Simulation summary

Q: What does r2SCAN+rVV10 give for initially bare Si0.5Ge0.5(100), with buckled dimers (p(2×2)), after adsorbing 16.3 F per nm² (1.23 nm² cell) (remark: a rebuilt layer, which a real surface needn't reach; from a provisional projection; one random arrangement of the alloy)?
A: The mean ICOHP before surface modification of the Si–Ge and Si–Si backbonds that stay unbroken (surface Si that binds 2 of the added F atoms) is -5.24 eV and the average ICOHP of intact back bonds to Ge and Si after modification, for surface Si bonded to 2 added F is -5.79 eV.